Calculated properties

- cubic K2InPuO6 (space group Fm-3m): r²SCAN+U shortest Pu–O bond length 2.00 Å, shortest In–O bond length 2.16 Å, shortest K–O bond length 2.94 Å
- rhombohedral AuSnGeAs (space group R3m): r²SCAN+rVV10 R(450 nm) 39 %, R(550 nm) 45 %, R(633 nm) 43 %, R(650 nm) 43 %
- orthorhombic Ca2Fe5B4 (space group Fmmm): r2SCAN meta-GGA electric field gradient V_zz at Ca -3.43 ×10²¹ V/m², calcium electric field gradient (EFG) asymmetry parameter 0.49, size of the Ca NMR quadrupolar coupling C_Q 3.39 MHz, Ca NQR frequency ν_NQR (highest line) 0.708 MHz, electric field gradient V_zz at B 0.74 ×10²¹ V/m², boron electric field gradient (EFG) asymmetry parameter 0.04
- orthorhombic Sc2GaAs (space group Cmcm): r2SCAN meta-GGA R(450 nm) 43 %, R(550 nm) 46 %, R(633 nm) 47 %, R(650 nm) 46 %
- trigonal Ca3Cu2Zn2As4 (space group P-3m1): HSE06 hybrid DFT calculated E_gap 0.67 eV
- monoclinic Sc2RhGa2 (space group C2/m): r2SCAN meta-GGA electric field gradient V_zz at Rh -7.87 ×10²¹ V/m², rhodium electric field gradient (EFG) asymmetry parameter 0.45
- OsF7 (space group P-1): r²SCAN+rVV10 magnetization M 0.00 μ_B/atom
- SmPd2Ga2 (space group I4/mmm): r2SCAN meta-GGA interband imaginary permittivity ε″ at 3 eV 6.9, interband imaginary permittivity ε″ at 5 eV 8.0
- monoclinic GaTe (space group C2/m): r²SCAN+rVV10 mean Bader charge on gallium atoms 0.49 e, mean Bader charge on tellurium atoms -0.49 e
- orthorhombic Ni14CuSn (space group Amm2): r2SCAN meta-GGA electric field gradient V_zz at Cu 3.57 ×10²¹ V/m², copper electric field gradient (EFG) asymmetry parameter 0.57, size of the Cu NMR quadrupolar coupling C_Q 19.0 MHz, Cu NQR frequency ν_NQR (highest line) 10.0 MHz, electric field gradient V_zz at Sn -4.48 ×10²¹ V/m², tin electric field gradient (EFG) asymmetry parameter 0.01
- tetragonal InSn2I5 (space group I4/mcm): r²SCAN+rVV10 elastic shear modulus 9.6 GPa, tensile modulus 24.1 GPa, Poisson's ratio ν 0.25, ρ_calc 5.60 g/cm3, bulk modulus under hydrostatic loading 16.3 GPa, universal elastic anisotropy index 0.49
- polar orthorhombic ZrO2: r2SCAN meta-GGA m_e*[001] 1.3 m0, electron m* (∥ b) 3.6 m0, electron effective mass m_e* along the a direction 4.3 m0
- orthorhombic IrInSn2 (space group Cmcm): r2SCAN meta-GGA perceptual lightness L* 80, a* (CIELAB colour) 1, yellowness (b*) 2, CIE 1976 a,b chroma 2
- monoclinic (NH4)2VOF4·H2O (space group P2_1/c): r²SCAN+U+rVV10 shifted to the HSE06 gap refractive index at 589 nm at 40° to the c axis 1.46, n(589 nm) at 48° from the a axis 1.55, index of refraction along b at a wavelength of 589 nm 1.55
- monoclinic RbKLiI3 (space group C2/m): r²SCAN+rVV10 shortest Li–I bond length 2.81 Å, shortest K–I bond length 3.51 Å, shortest Rb–I bond length 3.61 Å
- orthorhombic Ce3Cu4Sn4 (space group Immm): r2SCAN meta-GGA D(E_F) with spin-orbit interaction 0.39 per eV per atom
- K2B2S5 (space group Pnma): r²SCAN+rVV10 volume 24.4 A^3/atom
- orthorhombic NiCu (space group Pnma): r2SCAN meta-GGA avg. Bader vol. (Ni) 11.0 Å^3, avg. Bader vol. (Cu) 10.8 Å^3
- K3(S2O7)(HSO4) (space group P21/c): r2SCAN meta-GGA avg. Bader vol. (K) 19.8 Å^3, avg. Bader vol. (H) 1.3 Å^3, avg. Bader vol. (S) 3.8 Å^3, avg. Bader vol. (O) 17.0 Å^3
- monoclinic La4SiAs2S (space group P2/m): r²SCAN+rVV10 optical absorption per unit volume of a small spherical particle in water between 400 and 700 nm 13 μm²/μm³, optical absorption per unit volume of a small spherical particle in water between 700 and 1350 nm 7.9 μm²/μm³
- tetragonal RhPtZnAl (space group P4mm): r2SCAN meta-GGA R(450 nm) 49 %, R(550 nm) 51 %, R(633 nm) 54 %, R(650 nm) 55 %
- TlEuOs2O8 (space group C2/c): r2SCAN meta-GGA volume 13.4 A^3/atom
- C8H16Au2N8Zn (space group C2/m): r²SCAN+rVV10 m_e*[001] 0.17 m0, electron m* (∥ b) 2.5 m0, effective mass of electrons normal to the (100) plane 8.3 m0
- tetragonal CoNi8 (space group I4/mmm): r2SCAN meta-GGA resistivity–mean free path product along the worst axis 7.16 ×10⁻¹⁶ Ω m², current spin polarization 60 %
- tetragonal La4In (space group I4/m): r2SCAN meta-GGA nearest-neighbour La–La distance 3.39 Å, shortest La–In bond length 3.53 Å
- NbIr2Zn (space group I4/mmm): r2SCAN meta-GGA unscreened free-electron (Drude) plasma energy 5.48 eV, minimum unscreened ħω_p over polarizations 3.35 eV, position of the lowest plasmon resonance 14.20 eV, solar absorptance α_s (opaque) 43 %, fraction of daylight transmitted by a 10-nm-thick film 16 %, spectral width of the hyperbolic regime 0.72 eV
- orthorhombic MnC5O5I (space group Cmcm): r²SCAN+U+rVV10 m*_h,a 5.1 m0, m_h* (∥ b) 12 m0, c-axis hole effective mass 48 m0
- Cu3TeS4 (space group Pmn21): r2SCAN meta-GGA occupied S 3p band centre relative to E_F -3.90 eV
- tetragonal MnGa (space group I4_1/amd): r2SCAN meta-GGA size of the Ga NMR quadrupolar coupling C_Q 28.3 MHz, Ga NQR frequency ν_NQR (highest line) 14.1 MHz
- rhombohedral Sr3IO6 (space group R-3): r2SCAN meta-GGA electric field gradient V_zz at Sr -4.78 ×10²¹ V/m², strontium electric field gradient (EFG) asymmetry parameter 0.95, size of the Sr NMR quadrupolar coupling C_Q 35.3 MHz, Sr NQR frequency ν_NQR (highest line) 5.43 MHz
- rhombohedral LaAu3Al7 (space group R-3c): r2SCAN meta-GGA D(E_F) with spin-orbit interaction 0.18 per eV per atom
- tetragonal SrFePdP (space group P4/nmm): r2SCAN meta-GGA maximum integrated spin magnetization within an atomic sphere 2.48 μ_B